First-principles data

Within WC, Mo2WTaN4 [P3m1] is found to have a density of states within about 0.2 eV of the Fermi level of 0.344 states/eV per atom.
NbTaCN [R-3m] (ordering with R-3m symmetry, 38% of pairs unlike) was studied in DFT-LDA (remark: doubtful: it includes the strain energy of another functional's geometry), where its formation energy equals -1.18 eV per atom.
Within rev-vdW-DF2, PbSnBr4 [P2/m] is found to have a lattice constant a of 6.292 Å, a lattice constant b of 4.367 Å, a lattice constant c of 7.564 Å, a density of 5.157 g/cm³, a mean distance to the nearest neighbour of 3.023 Å and a β of the conventional cell of 90.01 °.
δ-AlLiO2 was studied in TPSS, where its hole mass (harmonic mean over directions) equals 1.355 m_e.
As measured, WP (Pnma) has a density of 12.365 g/cm³ (X-ray). WP [P-6m2] was studied in r²SCAN, where its density equals 12.32 g/cm³, its mean distance to the nearest neighbour equals 2.457 Å, its lattice constant a equals 3.236 Å, its lattice constant c equals 3.192 Å and its mean distance from the W site to its 6 nearest neighbours equals 2.457 Å.
Within AM05, TaTi2KO6 [P4mm] (pressure: 5 GPa) (remark: not the ground state) is found to have a density of states within about 0.2 eV of the Fermi level of 0.281 states/eV per atom, a spin polarisation near the Fermi level of 74.59 % and a largest spin moment on one atom of 1.141 μB.
Within SevenNet-0 (machine-learned potential), LaYO3 [P3m1] is found to have a volume of 15.3 Å³ per atom.
Within optB88-vdW, Cd7S4Se3 [R3m] is found to have an electron effective mass of 0.08 electron masses.